Computed values

We ran DD-r2SCANH with spin-orbit coupling on chalcopyrite silver selenogallate and found that its lowest direct band-to-band transition energy minus band gap in DD-r2SCANH is 0.00 eV.